Calculated properties

Compound; Case; Functional; Result
NiSi2; open step along [11-2] on the (111) surface, fluorite structure, unreconstructed, terrace ending in a whole Si-Ni-Si layer, one layer high, from the vicinal (021) surface with terraces 3.8 Å wide, second lowest-energy edge termination in PBEsol at midway chemical potentials, whose least coordinated atom is Ni with 4 neighbours, with 1 fewer Si atom per period than the crystal and its terraces would have; GGA-PBEsol; "drop in ledge energy per repeat length on geometry optimization 414 meV; total coordination deficit per step period relative to the terraces (r_cut = 2.80 Å) 4; step-edge repeat length 6.60 angstrom; height of the surface step 3.11 angstrom"
MoSi₂ (molybdenum disilicide); ledge along [11̄0] on the (110)-oriented surface, C11b structure, unreconstructed, one layer high, from the vicinal (1 1 -1) surface with terraces 7.8 Å wide, lowest-energy edge termination in PBEsol at midway chemical potentials, whose least coordinated atom is Si with 5 neighbours, with 1 more Si atom per period than the crystal and its terraces would have; GGA-PBEsol; "drop in ledge energy per repeat length on geometry optimization 117 meV; total coordination deficit per step period relative to the terraces (r_cut = 3.13 Å) 4; step-edge repeat length 4.51 angstrom; height of the surface step 2.26 angstrom"